First-principles data

- LiAgCu4Ga2S8 (Amm2), biaxial ε_∥ = -1%, (010) plane: DFT-PBEsol average volume per atom 18.3 Å3/atom